{"compound": "RhCl(CO)* on I-precovered Rh(111), 4.0 I nm⁻²", "system": "periodic surface cell of 1.01 square nanometres", "method": "RPBE//rev-vdW-DF2", "remark": "the same calculation in rev-vdW-DF2 missed its lab check on clean surfaces", "ΔE_form, energy zero set by solid Rh and CH4, H2O, HCl and H2 gases [eV]": 1.83, "ΔΔE_ads vs. clean surface (positive = weaker binding) [eV]": 0.70}